platinum [Fm-3m], type-B ledge (close-packed, with a triangular microfacet as its riser) on the (111)-oriented surface, unreconstructed, one layer high, from the vicinal (221) surface with terraces 8.0 Å wide; LDA on rescaled PBEsol geometries (remark: such dipoles came out smaller than the few measured ones); step dipole moment per period (positive if it lowers the work function): 0.133 D
cobalt [P63/mmc], [-12-10] step (for a miscut toward (0001)) on the (10-11) surface, unreconstructed, terrace ending in a close pair of planes, one layer high, from the vicinal (10-12) surface with terraces 5.5 Å wide, lowest-energy edge termination in PBEsol, whose least coordinated atom is Co with 7 neighbours; PBEsol (remark: such dipoles came out smaller than the few measured ones); step dipole moment per period (positive if it lowers the work function): 0.138 D